Calculated properties

orthorhombic Ir1 Te3 [Pca21], gap: HSE06, wavelength: 365, period: 100, width: 30, height: 150 | r2SCAN+rVV10, with independent particles | film's refractive index n at 365 nm: 3.48 | film's extinction coefficient k at 365 nm: 2.87
Rb4NbInP4 [I222], temperature: 300 | Boltzmann equation in r2SCAN | mean lattice thermal conductivity at 300 K by the Boltzmann equation in r2SCAN: 1.04 W/(m K) | lattice thermal conductivity in its worst direction at 300 K by the Boltzmann equation in r2SCAN: 0.49 W/(m K) | ratio of the best direction's lattice thermal conductivity to the worst's at 300 K by the Boltzmann equation in r2SCAN: 3.78 | mean width of the phonons, as a share of their frequency, at 300 K by the Boltzmann equation in r2SCAN: 3.69 % | share of the lattice thermal conductivity that is tunnelling between modes at 300 K by the Boltzmann equation in r2SCAN: 11.85 %